crystal, symmetry, theory, lightness in the CIE L*a*b* color space, CIE 1976 a* coordinate, color parameter b*, chroma in the CIE L*a*b* colour space
Ti₂Zn₃Ga, No. 25, r²SCAN, 72, 2, 5, 6